DFT results

Crystal	Symmetry	System	Functional	Remark	Result	measured
C49 hafnium disilicide	-	(1 1 0) slab, slab thickness = 10.7 Å	PW91	doubtful: it includes the strain energy of another functional's geometry	surface formation energy 1.87 J/m2	-
Au-Cu-Al compound AuCuAl2	P2_1/m, no. 11	(1 0 0) slab, slab thickness = 18.6 Å	RPBE	-	WF 4.14 eV	-
ordered Sc0.5Ga0.5N	R-3m, no. 166	-	DFT-PBE	-	theoretical band gap 1.45 eV	-
niobium palladium silicide (NbPdSi)	Pnma, no. 62	(0 0 1) slab, slab thickness = 7.5 Å	DFT-PBE	-	D(E) averaged from about 0.2 eV below to about 0.2 eV above EF 0.847 states/eV per atom	-
sodium palladium platinum arsenide (Na4PdPtAs4)	C2/m, no. 12	(1 0 0) slab, slab thickness = 6.8 Å	DFT-PBE	doubtful	D(E) averaged from about 0.2 eV below to about 0.2 eV above EF 0.157 states/eV per atom	-
Cu-Al compound CuAl5	P-3m1, no. 164	-	DFT-PBEsol	-	unit-cell parameter a 2.809 Å; length of lattice vector c 26.86 Å	-
GeSi2O6	C2, no. 5	neutral vacancy on the Si sublattice, simulation box of 36 atoms	DFT (LDA)	-	total spin moment per cell 4 Bohr magnetons; maximum local spin moment 0.995 Bohr magnetons	-
Au-Cu-Al compound AuCuAl4	I422, no. 97	(1 0 0) slab, slab thickness = 12.3 Å	PBE+D3	-	D(E) averaged from about 0.2 eV below to about 0.2 eV above EF 0.371 states/eV per atom	-
Pb3S2Se	P-3m1, no. 164	-	WC	-	theoretical largest gap near EF 0.246 eV; theoretical E_LUMO − E_HOMO 0.246 eV	-
ordered Ga0.5Al0.5P	P3m1, no. 156	(11-20) slab, slab thickness = 3.8 Å	DFT-r2SCAN	-	ionization potential (IP) 6.09 eV	-
beta-Si3N4	P63/m	(0001) surface, 5.8 Å film	PBE+D3	-	EA 3.81 eV	Si3N4 (amorphous): electron affinity 2 eV
vanadium molybdenum oxide (V2MoO8)	-	sheet	DFT-r2SCAN	-	effective mass of electrons 0.99 m_e	-
bismuth oxyselenide (Bi2O2Se)	I4/mmm, no. 139	neutral vacancy on the O sublattice, 25-atom supercell, referenced to the pure elements	PW91	doubtful: it includes the strain energy of another functional's geometry	defect formation enthalpy ΔHf 3.25 eV	-
ilmenite-type LN	R-3, no. 148	-	PBEsol+D3(BJ)-ATM	-	isotropic shear modulus μ (Hill approximation) 44.14 GPa; Hill-averaged Young's modulus 114.8 GPa; elastic stiffness coefficient c11 229.7 GPa; elastic stiffness coefficient c12 114.3 GPa; elastic stiffness coefficient c13 25.66 GPa; elastic stiffness coefficient c33 136.3 GPa	LiNbO3 (R3c): shear modulus 68 GPa, Young's modulus 170 GPa
YScGaAlN4	P2/m	-	DFT-PBEsol	doubtful: it includes the strain energy of another functional's geometry	E_form -1.16 eV/atom	-
magnesium calcium oxide (MgCaO2)	R-3m, no. 166	(10-10) slab, slab thickness = 3.7 Å	DFT-PBEsol	-	ionization potential (IP) 4.38 eV	-
ordered W0.5Mo0.5SeS0.5Te0.5	-	sheet	DFT-PBEsol	-	average nearest-neighbour interatomic distance 2.486 Å; distance between the outermost atomic planes 3.523 Å; unit-cell parameter a 3.299 Å; cell length b 5.691 Å; average distance from S to its 3 nearest neighbors 2.402 Å; average distance from Se to its 3 nearest neighbors 2.527 Å	-
yttrium platinum silicide (YPt2Si2)	P4/nmm, no. 129	-	DFT-PBEsol	-	unit-cell parameter a 4.145 Å; length of lattice vector c 9.826 Å	-
tungsten iron boride (WFe2B3)	Amm2, no. 38	-	DFT-PBE	-	D(E) averaged from about 0.4 eV below to about 0.4 eV above EF 0.634 states/eV per atom; spin polarization ratio near the Fermi energy -30.05 %; maximum local spin moment 1.561 Bohr magnetons	-
rock-salt europium(II) oxide	-	(1 1 0) slab, slab thickness = 3.5 Å	DFT-r2SCAN	-	maximum local spin moment 6.452 Bohr magnetons	-
ordered In0.8Ga0.2P	R3m, no. 160	(11-20) slab, slab thickness = 8.3 Å	DFT-PBE	-	surface formation energy 0.56 J/m2	-
ordered LiTa0.5Nb0.5O3	R3, no. 146	neutral Nb-on-Ta antisite, 40-atom supercell, referenced to the pure elements	PET-OMat-S+D3(BJ) (machine-learned potential)	-	defect formation enthalpy ΔHf 1.10 eV	-
chalcopyrite copper indium disulfide	-	Si replacing In, 25% Si doping	DFT-PBEsol	-	unit-cell parameter a 5.416 Å; length of lattice vector c 11.06 Å; average bond length at the dopant site (4 nearest neighbors) 2.213 Å; per-atom volume change ΔV/V0 -2.553 %	-
B2 RuTi	-	(1 1 0) slab, slab thickness = 13.1 Å	PET-OMat-S (machine-learned potential)	-	surface formation energy 2.52 J/m2	-